We ran HSE on monoclinic Ru₃As₄Te₂ in P2₁/c and found that its calculated bandgap energy is 1.53 eV.
We ran HSE on KBO2 in I-42d and found that its calculated bandgap energy is 8.30 eV.
When orthorhombic BaMgSiS₄ in Ama2 is calculated with HSE, the calculated bandgap energy is 4.36 eV.
We ran GW (G0W0@r2SCAN) on BeP2O6 in I-42d and found that its calculated bandgap energy is 10.30 eV.
When orthorhombic Li₃RhH₄ in Cmcm is calculated with DD-r2SCANH with spin-orbit coupling, the calculated bandgap energy is 0.85 eV.
We ran r2SCAN+rVV10 on CrF3 in I4132 and found that its calculated bandgap energy is 3.25 eV.
When trigonal BiAu₃I₆ in P312 is calculated with HSE, the calculated bandgap energy is 2.72 eV.
We ran HSE on monoclinic Mg₂AsN₃ in Cc and found that its calculated bandgap energy is 3.58 eV.